{"compound": "Al5MoTaTi", "space_group": "P4/mmm", "method": "r²SCAN", "formation energy [eV per atom]": -0.29}
{"compound": "NbTaAl2", "space_group": "I4/mmm", "method": "PBE", "formation energy [eV per atom]": -0.26}
{"compound": "beta-cristobalite SiO2", "space_group": "I-42d", "method": "PBEsol", "formation energy [eV per atom]": -2.87, "experimental value": "SiO2 (alpha, P3121): formation enthalpy -910.94 kJ/mol (298 K)"}
{"compound": "HfZrC2", "space_group": "P-6m2", "method": "PBEsol", "formation energy [eV per atom]": -0.80}
{"compound": "CuAu-type IrNb", "method": "LDA", "formation energy [eV per atom]": -0.54}
{"compound": "full-Heusler AlRu2Ti", "method": "r²SCAN", "remark": "doubtful: it includes the strain energy of another functional's geometry", "formation energy [eV per atom]": -0.82}
{"compound": "β-beryllium oxide", "method": "LDA", "formation energy [eV per atom]": -3.02, "experimental value": "BeO (P63mc): formation enthalpy -599 kJ/mol, or -3.1 eV/atom (298 K)"}
{"compound": "AlInN2", "space_group": "R3m", "method": "PET-OMAD-S (machine-learned potential)", "formation energy [eV per atom]": -0.64}
{"compound": "GeCoSi", "space_group": "F-43m", "method": "LDA", "formation energy [eV per atom]": -0.38}
{"compound": "Ru2NbTa", "space_group": "P4/mmm", "method": "r²SCAN", "formation energy [eV per atom]": -0.33}
{"compound": "NbHf2C2N", "space_group": "I4mm", "method": "PBEsol", "formation energy [eV per atom]": -1.24}
{"compound": "MoTiGe", "space_group": "P3m1", "method": "PBEsol", "formation energy [eV per atom]": -0.05}
{"compound": "InNa2", "space_group": "I4/mcm", "method": "SevenNet-0 (machine-learned potential)", "formation energy [eV per atom]": -0.09}
{"compound": "Ru2SrP2", "space_group": "I4/mmm", "method": "LDA", "formation energy [eV per atom]": -0.97}
{"compound": "P-AlTi3C", "method": "PBEsol", "formation energy [eV per atom]": -0.64}
{"compound": "Ir3Ti", "space_group": "I4/mmm", "method": "PBEsol", "formation energy [eV per atom]": -0.60}
{"compound": "VTaC", "space_group": "P3m1", "method": "PET-MAD-S 1.6 (machine-learned potential)", "formation energy [eV per atom]": -0.61}
{"compound": "InCuNi", "space_group": "I4mm", "method": "MACE-MPA-0 (machine-learned potential)", "formation energy [eV per atom]": -0.01}
{"compound": "zinc germanium nitride", "space_group": "R-3m", "method": "PET-MAD-S 1.6+D3(BJ) (machine-learned potential)", "formation energy [eV per atom]": 0.01}
{"compound": "indium(I) iodide", "space_group": "P63/mmc", "method": "MACE-MPA-0 (machine-learned potential)", "remark": "doubtful: it relaxed to a cell whose proportions differ from the given one's by over 8%", "formation energy [eV per atom]": -0.60, "experimental value": "InI (Cmcm): formation enthalpy -116.3 kJ/mol (298 K)"}
{"compound": "GaSbBP3", "space_group": "P3m1", "method": "PBEsol", "formation energy [eV per atom]": 0.09}
{"compound": "AlCu2Ag", "space_group": "P-3m1", "method": "PET-MAD-S 1.6 (machine-learned potential)", "formation energy [eV per atom]": 0.00}
{"compound": "MoAg", "space_group": "P4/nmm", "method": "AM05", "formation energy [eV per atom]": 0.42}
{"compound": "WSeTe", "space_group": "R3m", "method": "LDA", "formation energy [eV per atom]": -0.34}
{"compound": "Ru2TaTi", "space_group": "P4/mmm", "method": "PBE", "formation energy [eV per atom]": -0.53}
{"compound": "TiHfCP", "space_group": "P3m1", "method": "PBEsol", "formation energy [eV per atom]": -0.90}
{"compound": "Ni3S2", "space_group": "R32", "method": "LAK", "remark": "doubtful: it includes the strain energy of another functional's geometry", "formation energy [eV per atom]": -0.37, "experimental value": "formation enthalpy -202.9 kJ/mol (298 K)"}
{"compound": "HfTa3C4", "space_group": "P4/mmm", "method": "PBEsol", "formation energy [eV per atom]": -0.77}
{"compound": "WTaGe4", "space_group": "P4/mmm", "method": "r²SCAN", "formation energy [eV per atom]": -0.01}
{"compound": "AlB2N2P", "space_group": "I-4m2", "method": "PBEsol", "formation energy [eV per atom]": -0.69}
{"compound": "Al2GaAsSb2", "space_group": "Cm", "method": "PBEsol", "formation energy [eV per atom]": -0.19}
{"compound": "CsCl-type InRh", "space_group": "Pm-3m", "method": "rev-vdW-DF2", "formation energy [eV per atom]": -0.38}